First-principles data

| Compound | Space group | System | Theory | Vacuum work function [eV] |
|---|---|---|---|---|
| Sr$_{2}$Zn$_{6}$Ga$_{3}$ | - | (10$\bar{1}$0)-oriented film, roughly 13 angstroms thick, using the ordered phase's crystallographic axes, outermost gallium atoms replaced by aluminum | SOGGA | 3.30 |
| tetragonal MnAl$_{4}$ (110) surface | #87 | 13.2 Å thick | WC | 3.99 |
| Mg2Ru2Sn | P4/mbm | (100) surface, 9.9 Å film | rev-vdW-DF2 | 4.06 |
| MoCo$_{2}$Pt | - | (100)-oriented film, ≈7-Å-thick layer | DFT (LDA) | 4.93 |
| Ti5Ru | P63/mmc | (10-10) surface, 4.7 Å film | hybrid DFT (HSE06) | 3.89 |
| monoclinic Sn$_{5}$Se$_{5}$S (100) surface | #12 | 18.3 Å thick | r2SCAN+SOC | 5.18 |
| tetragonal Nb$_{4}$GaGe (101) surface | #124 | 10.0 Å thick | vdW-DF2 | 4.26 |
| HfWO4 | - | (100) film, about 10 Å thick ({110} on the underlying tetragonal axes) | DFT (r2SCAN) | 4.87 |